| Compound | Case | Method | Interatomic distance between bonded O and H atoms [Å] | Interatomic distance between bonded O and Si atoms [Å] | Distance from surface O to the bonded Si atom of the adsorbate [Å] | Hydrogen-bond distance from the donated H to the O acceptor [Å] |
|---|---|---|---|---|---|---|
| α-quartz SiO2(0001) with 9.7 geminal silanols per nm² | surface O atom (bonded to H and Si, and to Si of the adsorbate; donating an H bond to O; 0.1 Å below the adsorbate-free surface's top heavy atom) beside intact adsorbed SiF2, coverage 0.70 per nm² | r²SCAN+rVV10 | 1.01 | 1.65 | 2.04 | 1.61 |